Calculated properties

| Crystal | Space group | Functional | Atomic volume [Å³ per atom] |
|---|---|---|---|
| Zr4Ta4SiGe3 | Amm2 | r2SCAN+D3(BJ)-ATM | 18.3 |
| Zn3CdBi2P2N8 | P1 | HISS | 12.6 |
| InAl3Sb4 | Pmm2 | PBEsol | 30.4 |
| HgZn<sub>3</sub>Se<sub>2</sub>Te<sub>2</sub> | #8 | PET-OMAD-S (machine-learned potential) | 26.7 |